Calculated properties

Within r2SCAN+rVV10, Rb2SbBr6 in Fm-3m is found to have an electrons per atom (filled shells, Rb 4p) of 6.0, a band centre from the Fermi level (filled shells, Rb 4p) of -10.52 eV, an electrons per atom (filled shells, Sb 5s) of 1.7, a band centre from the Fermi level (filled shells, Sb 5s) of -9.19 eV, an electrons per atom (filled shells, Sb 5p) of 2.3 and an electrons per atom (filled shells, Br 4p) of 5.4.

Within r2SCAN+rVV10, CsAg2TiCl8 in P-1 is found to have a volume of 27.0 Å³/atom.

Y2C in P63/mmc was studied in DFT-r2SCAN, where its states at the Fermi level equals 0.41 per eV per atom.

NdPdSb2 in P4/nmm was studied in DFT-r2SCAN, where its mean Bader basin volume (Nd) equals 20.7 Å³, its mean Bader basin volume (Pd) equals 19.5 Å³ and its mean Bader basin volume (Sb) equals 29.7 Å³.

Within r2SCAN+rVV10, C12H16K2MgN12O16 in C2/m is found to have a nearest neighbours (O–H) of 0.98 Å, a nearest neighbours (N–H) of 1.03 Å, a nearest neighbours (C–O) of 1.22 Å, a nearest neighbours (C–N) of 1.35 Å, a nearest neighbours (Mg–O) of 2.10 Å and a nearest neighbours (K–O) of 2.78 Å.

Within DFT-r2SCAN, Ti4WGe3 in I4/mcm is found to have an elastic constant (C11) of 327 GPa, an elastic constant (C12) of 109 GPa, an elastic constant (C13) of 75.0 GPa, an elastic constant (C33) of 314 GPa, an elastic constant (C44) of 56.4 GPa and an elastic constant (C66) of 115 GPa.

Within DFT-r2SCAN, PtCuAl2 in Fm-3m is found to have a volume of 13.7 Å³/atom.

Within r2SCAN+rVV10, Ca2Zr2BiSb in P4mm is found to have a states at Fermi level with spin-orbit coupling of 0.27 per eV per atom.

Within r2SCAN+rVV10 shifted to the HSE06 gap, KAg2AsCl6 in R3 is found to have an onset of direct absorption at 1 per μm of 3.99 eV, a theoretical onset above band gap of 0.03 eV, an onset of direct absorption at 10 per μm of 4.28 eV, a direct absorption at 589 nm of 0.00 per μm and an efficiency of an ideal solar cell 0.5 μm thick by direct absorption of 0.0 %.

Within DFT-r2SCAN, CrNiRh2 in Pmmm is found to have a field gradient Vzz (Cr) of 2.16 ×10²¹ V/m², a field gradient's asymmetry (Cr) of 0.87, a quadrupole coupling size (Cr) of 7.84 MHz, a highest NQR line (Cr) of 4.39 MHz, a field gradient Vzz (Ni) of 2.96 ×10²¹ V/m² and a field gradient's asymmetry (Ni) of 0.30.

gibbsite Al(OH)3 in P21/c was studied in r2SCAN + SOC, where its valence spin splitting equals 0.00 meV, its valence spin splitting coefficient α equals 0.00 eV Å, its conduction spin splitting equals 0.00 meV and its conduction spin splitting coefficient α equals 0.00 eV Å.

Sc6GaTe5 in C2/m was studied in r2SCAN+rVV10, where its resistivity times mean free path along worst axis equals 22.5 ×10⁻¹⁶ Ω m².